First-principles data

| Formula | Functional | Mean Bader charge (Ce) [e] | Mean Bader charge (O) [e] |
|---|---|---|---|
| fluorite CeO<sub>2</sub> | r²SCAN | 2.40 | -1.20 |